Computed values

formula, system, theory, remark, charge-transition level (+6/+5) above the valence band edge of bixbyite In₂O₃ [eV]
C_O-H complex near the amorphous Al₂O₃/bixbyite In₂O₃(001) interface, 0.4 Å into the a-Al₂O₃ from interface 1, HISS, one site in one model; a metastable level in HSE06; the passivant doesn't stay bonded at the defect; includes a wider rearrangement of the stack; an unsure charge correction; its depth differs with its charge; the same calculation in HSE06 missed its lab check, 1.13